Simulation summary

Within r2SCAN, TiNb6In [Pm-3] is found to have a bulk modulus of 162 GPa.

ScPd5S [P4/mmm] was studied in r2SCAN, where its width of hyperbolic range equals 0.00 eV and its mean interband ε2 from 800 to 2500 nm equals 26.

Within r2SCAN, Sc8ZnGa2 [C2/m] is found to have an elastic constant (C11) of 93.1 GPa, an elastic constant (C12) of 47.9 GPa, an elastic constant (C13) of 43.8 GPa, an elastic constant (C22) of 120 GPa, an elastic constant (C23) of 52.4 GPa and an elastic constant (C33) of 98.1 GPa.

CaNiAl3 [P21/m] was studied in r2SCAN, where its unscreened plasma energy of free electrons equals 4.54 eV, its least unscreened plasma energy over polarisations equals 3.36 eV, its lowest plasmon equals 14.40 eV, its plasmonic quality −ε1/ε2 at 633 nm equals 0.23, its sunlight absorbed by an opaque piece equals 37 % and its daylight through a 10 nm film equals 26 %.